formula & symmetry & case & theory & remark & highest zone-center phonon [cm⁻¹] \\
\hline
CaMn$_{2}$P$_{2}$ & P-3m1 & uniaxial strain ε = -0.75% along [0001] & PBEsol & without LO-TO splitting & 406 \\
Ba$_{2}$YZrO$_{6}$ & C2/m & under biaxial strain of -2.4% in the (001) plane & MACE-MPA-0 (machine-learned potential) & without LO-TO splitting & 683 \\
ordered Sn$_{2.5}$Ge$_{0.5}$Si$_{2}$C & Cm & biaxially strained by +2% in the (001) plane, cell otherwise fixed & r2SCAN & without LO-TO splitting & 755 \\
YIn$_{4}$P$_{5}$ & I-4m2 & - & PBEsol & without LO-TO splitting & 339 \\
AgBi$_2$CoIn$_2$ & F222, orthorhombic & - & PET-OMat-S (machine-learned potential) & without LO-TO splitting & 148 \\
rocksalt yttrium mononitride & - & [001], [110] shear strain component = +3.6% & MACE-MPA-0 (machine-learned potential) & without LO-TO splitting & 201 \\
W & Pm-3n & - & GFN1-xTB (tight binding) & without LO-TO splitting & 376 \\
CdN$_{2}$ & P6/mmm & - & r2SCAN & without LO-TO splitting & 2375 \\
YScIn$_{2}$N$_{4}$ & P4mm & under biaxial strain of +2% in the (001) plane & SevenNet-l3i5+D3(BJ) (machine-learned potential) & without LO-TO splitting & 620 \\
Cu$_{2}$ZnSnO$_{4}$ & C2/m & - & PET-MAD-S 1.6 (machine-learned potential) & without LO-TO splitting & 666 \\
Pd$_{2}$Ga$_{3}$ & P-3m1 & - & PBEsol & without LO-TO splitting & 221 \\
Ti$_{3}$Co & Immm & [100], [001] shear strain component = +4.5% & r2SCAN & without LO-TO splitting & 309 \\
Y$_{2}$AlSi$_{2}$ & Immm & under biaxial strain of +1% in the (001) plane & HSE06 & without LO-TO splitting & 361 \\
ZrTa$_{2}$C & Cmmm & under biaxial strain of +1% in the (001) plane & optPBE-vdW & without LO-TO splitting & 715 \\
ordered In$_{0.75}$Ga$_{0.25}$P$_{0.75}$As$_{0.25}$ & Amm2 & - & HSE06 & without LO-TO splitting & 341 \\
Al$_{2}$CF$_{2}$ & P-3m1 & - & PBEsol & without LO-TO splitting & 791 \\
InAl$_{2}$BP$_{4}$ & P3m1 & - & r2SCAN & without LO-TO splitting & 705 \\
Au6Ag & P4/mmm & - & PBEsol & without LO-TO splitting & 164 \\
CaMg$_{5}$As$_{4}$ & P-3m1 & under biaxial strain of -4.5% in the (10-10) plane & HSE12 & without LO-TO splitting & 314 \\
L10 CoPt & P4/mmm & +2.4% uniaxial strain along [110] & MACE-MPA-0 (machine-learned potential) & without LO-TO splitting & 187 \\
Sr$_{2}$GeO$_{4}$ (strontium orthogermanate) & P2$_{1}$/m & 2 GPa & PBEsol & without LO-TO splitting & 735 \\
CsRb$_{2}$As & Fm-3m & - & PBEsol & without LO-TO splitting & 86 \\
HgIn$_{4}$As$_{4}$O & R3m & - & r2SCAN & without LO-TO splitting & 524 \\
Bi$_{3}$O$_{4}$Br & P4/mmm & - & MACE-MPA-0 (machine-learned potential) & without LO-TO splitting & 479 \\